Task: estimate the ωB97M-V//ωB97X-D3(BJ) result for the gas-phase dissociation MoCp2(NH2)2 → MoCp2(NH2) + NH2 (remark: not checked against measurements).
Answer: bond dissociation energy at 0 K 1.98 eV

Q: What does LAK on r2SCAN geometries give for an O atom (bonded to 4 In; 2.60 Å from the defect) at an O vacancy holding one H (charge -1; as H on metal; the missing O was bonded to 4 In; nearest metals In at 2.2 Å, In at 2.2 Å, In at 2.2 Å, In at 2.3 Å and In at 3.6 Å) in amorphous In-Ga-Zn oxide (In:Ga:Zn = 10:1:1) (remark: such values missed their lab check; a learned potential made the glass; it may ionize in a larger cell; metals trap two of the electrons, and in HSE06 such forms are almost never as stable as charge +1)?
A: The quadrupole coupling C_Q of ¹⁷O is -2.27 MHz.

Task: estimate the PBEsol on r2SCAN+rVV10 geometries result for a freestanding (110)-oriented ZrO<sub>2</sub> thin film 8 cation layers thick, cut from the ferroelectric orthorhombic Pca2_1 phase (polar c axis, -1.5% in-plane biaxial strain, unpassivated) (remark: not checked against measurements).
Answer: surface energy (mean of both faces, relative to the equally strained crystal) 1.60 J/m², energy relative to the bulk monoclinic (P21/c) phase without strain 515.0 meV per cation, energy of the equally strained crystal that it was cut from relative to the bulk monoclinic (P21/c) phase without strain 65.3 meV per cation and magnitude of the difference between its faces' vacuum levels 0.01 eV

Q: What does transition-state theory on ωB97M-V//r2SCAN+rVV10 give for the reaction O-H* + Ta(NMe2)5 → O-Ta(NMe2)4* + HNMe2 (Ta(NMe2)5 = pentakis(dimethylamido)tantalum) at a full inhibitor layer of bis(dimethylamino)dimethylsilane (bound by SiMe2(NMe2)2 + H* → SiC4H12N* + C2H7N; 2.1 per nm²) on amorphous SiO<sub>2</sub> surface bearing 4.1 OH groups per nm² (supercell area 1.45 nm², p<sub>gas</sub> = 10 Pa) (remark: not checked against measurements; an unconfirmed saddle; one patch of a glass that a learned potential made; the slab has a lower form; with estimated vibrations)?
A: The Arrhenius activation energy of the reaction from the adsorbed state (250 °C) is 1.07 eV, the log10 of the rate constant of the reaction from the adsorbed state in s⁻¹ (250 °C) is -0.4, the log10 of the reverse rate constant in s⁻¹ (250 °C) is 8.0 and the log10 of the reaction probability per collision (250 °C) is -12.3.